Calculated properties

crystal, space group, method, mass density [g/cm^3], decomposition energy (negative if stable) [meV per atom], cohesive energy [eV per atom], Fermi-level density of states [per eV per atom]
PdMoP8, P-31c, DFT-r2SCAN, 4.83, 34, 3.99, 0.08